Computed values

Cu2Mn3V(PO4)6 (P1); r²SCAN+U shifted to the HSE06 gap; long-wavelength limit of the optical refractive index n∞: 1.92; ε_inf: 3.70; index of refraction at 589 nm: 2.04; long-wavelength refractive-index anisotropy: 0.111; birefringence at a wavelength of 589 nm: 0.124; direct-transition absorption onset at α = 1 × 10⁴ cm⁻¹: 2.41 eV
Nd10Au3As8O10 (I4/m); DFT-r2SCAN; density of states at the Fermi energy: 0.053 per eV per atom
Ba4PdO (#15); DFT-r2SCAN; Bader partial charge averaged over Ba sites: 0.84 e; Bader partial charge averaged over Pd sites: -1.84 e; Bader partial charge averaged over O sites: -1.51 e
La8AgZn2 (#12); DFT-r2SCAN; absorption cross section per unit volume of a small sphere in water from 400 to 700 nm: 17 μm²/μm³; absorption cross section per unit volume of a small sphere in water from 700 to 1350 nm: 3.7 μm²/μm³